Computed values

When the lithium manganese vanadium fluoride LiMnVF₆ (P4₂nm) is calculated with r2SCAN+U, the rigidity modulus is 28.4 GPa, the elastic modulus (E) is 75.8 GPa, the Poisson's ratio ν is 0.33, the ρ is 3.59 g/cm^3, the B is 75.4 GPa and the Ranganathan–Ostoja-Starzewski anisotropy index is 1.3. In the lab, LiMnVF6 (trigonal, LiMnGaF6 type, P321) shows a density of 3.705 g/cm³ (X-ray density).